Calculated properties

We ran PBEsol on r²SCAN+rVV10 geometries on a substrate-free HfO$_2$ film 5 cation layers thick, cut parallel to the (111) plane of the monoclinic P21/c crystal (2 H$_2$O(ads) per side per cell, cell area 49 Å²) (remark: not checked against measurements; sensitive to the arrangement of H) and found that its abs(E$_{vac}$(top face) − E$_{vac}$(bottom face)) is 0.00 eV.

We ran r²SCAN+rVV10 on a free-standing (110) slab of polar orthorhombic (Pca21) ZrO$_2$ with 8 cation layers (polar axis ∥ c, double-sided H$_2$O adsorption at 1 per 37 Å² per face) (remark: not checked against measurements; sensitive to the arrangement of H) and found that its abs(E$_{vac}$(top face) − E$_{vac}$(bottom face)) is 0.01 eV and its ionisation energy change ΔIE from the bare film (bulk band-edge reference, two-face average) is 0.26 eV.